According to HSE06 ΔSCF on r2SCAN+rVV10 geometries, a surface Ga atom (bonded to 3 O, and to N of the adsorbate; 1.1 Å below the adsorbate-free surface's top heavy atom) beside intact adsorbed SiH(NMe2)3 on bare, unpassivated amorphous InGaZnO4 (surface coverage 0.86 nm⁻²) (remark: its lab check passed, but had no case like this; one small patch, and a learned potential made the glass; at best metastable, as a reacted form is lower; a bond of the surface opens) has a binding energy offset of the gallium 2p3/2 photoemission peak from the substrate's own peak of 0.56 eV.